{"compound": "tetragonal ZrRh2Ni", "space_group": "P4/mmm, no. 123", "method": "AM05", "volume [Å³/atom]": 14.1}
{"compound": "orthorhombic Bi4TeSO12", "space_group": "C222, no. 21", "method": "PBEsol+D3(BJ)", "remark": "doubtful: it includes the strain energy of another functional's geometry", "energy of mixing from Bi2TeO6 and Bi2SO6 in the Ccce structure [meV/atom]": 25.11}
{"compound": "NaInGeO4", "space_group": "I-4", "method": "evGW0@PBEsol", "computed band gap [eV]": 4.96}
{"compound": "rhombohedral WRu3Si4", "space_group": "R3, no. 146", "method": "DFT-HSE06", "lowest optical phonon at the zone centre (negative if imaginary) [cm⁻¹]": 138.1}
{"compound": "rhombohedral ordered Ga0.75Al0.25As0.75P0.25", "space_group": "R3m, no. 160", "method": "GW (G0W0 from HSE06)", "computed band gap [eV]": 2.05}
{"compound": "orthorhombic ordered YSi1.5Ge0.5", "space_group": "C2221, no. 20", "method": "DFT-PBEsol", "volume [Å³/atom]": 19.3}
{"compound": "orthorhombic ordered TiTaSi0.25Ge0.75", "space_group": "Amm2, no. 38", "system": "+1.2% biaxial strain in the (100) plane", "method": "optB88-vdW", "density of states within about 0.4 eV of the Fermi level [states/eV per atom]": 0.639}
{"compound": "tetragonal AlHCl", "space_group": "I4/mmm, no. 139", "method": "DFT (LDA)", "volume [Å³/atom]": 19.8}